DFT results

- Sr2TiSnO6 [P4/mmm, #123]: LAK theoretical Eg 3.47 eV
- MnMoN2 [P-6m2], at 6 GPa: HSEsol theoretical Eg 0.00 eV
- EuCd2Ag3 [Cmmm, #65], using the EuAg3Au2 cell parameters: PBEsol theoretical Eg 0.00 eV
- HfRh3 [Pm-3m, #221], (001) plane strained biaxially by -3.6%, remaining dimensions unchanged: PBEsol theoretical Eg 0.00 eV [observed: unstrained HfRh3 (Cu3Au type, Pm-3m): band gap = 0 eV (a metal, no gap)]
- C5Si [P3m1, #156], biaxially strained by +1.5% in the (0001) plane: GW (G0W0 from PBE) theoretical Eg 2.43 eV
- Mg3SSe2 [P3m1, #156]: HSE06@PBE theoretical Eg 3.49 eV
- BaSc2Si2O8 [P-3], on the lattice of BaAl2Si2O8: PBEsol theoretical Eg 4.62 eV
- CuPt-ordered Ga0.5Al0.5As, uniaxial strain ∥ [1-100]: -3%: HSE06@PBE theoretical Eg 1.28 eV